Computed values

- beryllium tantalum nitride Be$_3$Ta$_2$N$_4$ (space group #194), (0001)-oriented surface: r²SCAN ionization potential 3.21 eV
- Cs2LiAlAsP (space group P-1): r2SCAN+rVV10 magnetic moment per atom 0.00 μB per atom
- KZr18C9Br18 (space group P-3m1): r²SCAN magnetic moment per atom 0.00 μB per atom
- IrBi2 (space group P21/c, No. 14), (010) slab: r²SCAN work function φ 4.33 eV
- CsTi2OTe2 (space group P4/mmm), (001) surface: r2SCAN+rVV10 work function φ 1.42 eV
- MnGeO$_4$ (space group #109): r2SCAN+rVV10 theoretical density 5.74 g/cc, energy above the convex hull of competing phases 7 meV atom⁻¹, E$_{coh}$ 5.11 eV/atom
- Ta$_7$Nb$_2$Cd$_3$P$_6$S$_6$ (space group #189): GGA-PBEsol formation energy from the elements -0.96 eV/atom
- zinc beryllium telluride ZnBe$_4$Te$_5$ (space group #82), H$_{\mathrm{i}}$: the study of a defect in HSE06 (with r2SCAN+rVV10's lattice and size correction) donor level below the CBM (HSE06) 1.89 eV, acceptor transition level of the defect above the valence band maximum (HSE06) 0.87 eV, depth of the deepest CTL from the closest band edge (HSE06 hybrid functional) 0.87 eV, H⁺ interstitial formation energy at the valence band edge with respect to gas-phase H$_2$ (HSE06 hybrid functional) 1.46 eV